DFT results

formula  symmetry  theory  result
CuRh₂V  P4/mmm  r²SCAN  unscreened Drude plasma frequency ħω_p 4.05 eV; smallest eigenvalue of the unscreened plasma frequency tensor 3.82 eV; position of the lowest plasmon resonance 20.96 eV; plasmonic quality factor −ε1/ε2 at 633 nm 0.11; percentage of solar radiation absorbed by an opaque slab 32 %; daylight transmission at 10 nm thickness 8 %
CuNiNb  P6̄m2  r²SCAN  formation enthalpy -0.10 eV/atom
AuAg₂F₈  C2/m  r²SCAN  R(450 nm) 34 %; R(550 nm) 62 %; R(633 nm) 48 %; R(650 nm) 48 %
Pt₅CaSi₃  Cmcm  r²SCAN  unscreened Drude plasma frequency ħω_p 3.32 eV; smallest eigenvalue of the unscreened plasma frequency tensor 2.56 eV; position of the lowest plasmon resonance 18.16 eV; percentage of solar radiation absorbed by an opaque slab 47 %; daylight transmission at 10 nm thickness 28 %; spectral width of the hyperbolic regime 0.00 eV
Ca4AgAu3  I4/mmm  r²SCAN  electric field gradient (EFG) Vzz at calcium nuclei -0.07 ×10²¹ V/m²; asymmetry parameter of the electric field gradient at Ca 0.35; abs(CQ) for Ca 0.067 MHz; max. NQR freq. (Ca) 0.014 MHz; electric field gradient (EFG) Vzz at silver nuclei -0.66 ×10²¹ V/m²; asymmetry parameter of the electric field gradient at Ag 0.00
Na₂Y₂O₇B₂  P2₁/c  r2SCAN shifted to the HSE06 gap  energy at which direct absorption first reaches 1 per micrometre 6.45 eV; calculated absorption edge offset above Eg 0.27 eV; energy at which direct absorption first reaches 10 per micrometre 7.28 eV; 589 nm absorption coefficient due to k-conserving transitions 0.00 per μm; ideal solar conversion efficiency of a 0.5 micron thick PV cell without phonon-assisted absorption 0.0 %
Al₂FeMo  P4/mmm  r²SCAN  average volume per atom 13.9 Å³/atom
Au₂RhLa  C2/c  r²SCAN  imaginary dielectric function ε2 (interband only) at 0.5 eV 44; imaginary dielectric function ε2 (interband only) at 0.75 eV 35; imaginary dielectric function ε2 (interband only) at 1 eV 28; imaginary dielectric function ε2 (interband only) at 1.25 eV 23; imaginary dielectric function ε2 (interband only) at 1.5 eV 21; imaginary dielectric function ε2 (interband only) at 2 eV 17